At the HISS level, Fr2WOCl5 (I4mm) shows a calculated band gap of 0.00 eV.
At the HISS level, a two-dimensional structure of CdMn2Br6 (P-31m) (2-layer stack) (remark: doubtful) shows a hole mass (harmonic mean over directions) of 0.801 m_e.
According to PBEsol, the (100) surface of Pt4Ni5 (I4/mmm) (3.9 Å film) has a surface energy of 2.50 J/m².
According to r²SCAN, substitutional indium on the copper site (site 1 of 2) in tetragonal Cu3AsS4 (site fraction 1/12) has a lattice constant a of 5.342 Å, a lattice constant c of 10.61 Å, a mean distance from the doped site to its 4 nearest neighbours of 2.481 Å and a change in volume per atom of 4.448 %.
According to LDA, the neutral potassium vacancy (site 1 of 2) in KFeSSe (P2) (48-atom supercell, referenced to the pure elements) (remark: doubtful: it includes the strain energy of another functional's geometry) has a formation energy of 2.93 eV.
According to vdW-DF3-opt2, a neutral potassium self-interstitial in CsK3Au2Sb2 (Pm) (32 atoms per supercell) has a calculated widest gap near the Fermi level of 0.797 eV and a calculated gap between filled and empty levels of 0.000 eV.
At the PBEsol level, the (101) surface of Sc4Co (I4/m) (5.9 Å film) shows a density of states within about 0.2 eV of the Fermi level of 1.566 states/eV per atom.
According to HSE06, the (1 1 0) surface plane of cadmium fluoride (CdF2) (P4_2/mnm) (14.5 Å slab) has an ionization potential of 9.42 eV. In experiments on CdF2 (Fm-3m), the ionisation energy is 11.7 eV (photoemission threshold, Ar-sputtered and annealed surface, UPS).